Simulation summary

Formula	System	Method	Remark	Average ECN of Ga	Mean Ga–ligand bond length [Å]	Average atoms-in-molecules (AIM) charge on gallium [e]	d_min(Ga–Ga) [Å]	Shortest Ga–vacancy distance d(Ga–V_O) [Å]	Average change in bond vectors far from the dopants [Å]
unsupported 6-cation-layer slab model of the rutile (P42/mnm) TiO₂ (110) surface	2×1 lateral cell (38 Å²), no adsorbates, 2 substitutional Ga at Ti sites and 1 V_O, dopants in the subsurface cation layer	r2SCAN+rVV10	not checked against measurements	4.9	1.907	1.96	3.22	2.16	0.01